Simulation summary

When N(CH3)2(a) + NH3(a) → HN(CH3)2(a) + NH2(a) on a W(110) surface is calculated with r2SCAN+rVV10//rev-vdW-DF2 (remark: the same calculation in rev-vdW-DF2 missed its lab check), the E_TS − E_IS, with the reactants adsorbed separately as the initial state is 0.83 eV.

When Si–C bond scission in Si(OH)2F-CH3, a molecular model of low-k organosilicate glass, via acidic hydrolysis with H3O⁺ in water (3 extra explicit H2O, [etchant] = 1 M, associative pathway) is calculated with ωB97M-V/SMD//B3LYP-D4 (remark: this method missed its lab check; probably too high, as the hydronium must stay beside the bond), the electronic complexation energy (reactant complex minus separated reactants) is -35.2 kJ/mol, the TS1 electronic energy relative to the free reactants (Si-O bond forms) is -3.9 kJ/mol, the electronic energy of the intermediate (IM, adduct) relative to the separated-reactant asymptote is -4.5 kJ/mol, the ΔE_el(TS2, Si–C cleavage + 2 H transfers) vs. separated reactants is 126.9 kJ/mol and the ΔE_elec of the product complex vs. separated reactants is -98.4 kJ/mol.

We ran DFT-r2SCAN on interstitial W in wurtzite GaN (P63mc) (charge +4) and found that its QTAIM charge of a single Ga atom 3.0 Å away from the defect centre is 1.62 e, its avg. Bader charge (2 Ga sites, 3.6 Å from defect center) is 1.64 e and its QTAIM charge of a single N atom 3.7 Å away from the defect centre is -1.59 e.

We ran ωB97M-V//ωB97X-D3(BJ) on gaseous VOCl2⁻ (triplet, anion of: dichlorooxovanadium) (remark: the singlet is spin-contaminated, so the true gap is probably about twice this) and found that its triplet-to-singlet electronic energy change is 0.34 eV.

We ran r2SCAN-D4//ωB97X-D3(BJ) on the gas-phase dissociation AlCl2(NHtBu) → AlCl(NHtBu) + Cl (remark: not checked against measurements) and found that its bond dissociation energy D_0 is 4.96 eV.

We ran r2SCAN+rVV10 on the reaction SnCl4(g) → SnCl3* + Cl* (dissociative adsorption; the two halves go to neighbouring atoms of two dimers in one row) at whichever two nearby dimer atoms give the lowest path (bare Ge and bare Ge) on clean Ge(001)-(2×1) surface (2.56 nm² slab cell) (remark: this method missed its lab check on barriers; no saddle was found) and found that its energy barrier measured from the start of the path is 0.00 eV.

We ran r2SCAN ΔSCF on r2SCAN+rVV10 geometries on a Hf atom (in Cl2Hf; bonded to 2 Cl, and to 2 O of the surface) of the adsorbed product of the step O-H* + O-HfCl3* → (O)2HfCl2* + HCl (earlier: HfCl4 binds at O-H and loses Cl as HCl) on Si(100)-(2×1) slab with one OH at the same end of every dimer in a row and one H at the opposite end (adsorbed at an areal density of 0.85/nm²) (remark: its lab check passed, but had no case like this; its calibration, in a metal, may not carry over; the product may have lower forms; less sure, as electrons probably drifted into a level that the hole pulls down; less sure for a transition metal in a compound) and found that its Hf 4f7/2 XPS peak position on a binding-energy scale zeroed at the adsorbate-free surface's vacuum level and calibrated with one measured line is 21.52 eV.

We ran B2GP-PLYP-D3(BJ)//ωB97X-D3(BJ) on gaseous GeH2I (name: iodogermyl radical) (remark: not checked against measurements; probably a little low, as the bonds to iodine come out too short) and found that its EA_vert is 1.62 eV and its anion vertical electron detachment energy (VEDE) is 2.97 eV.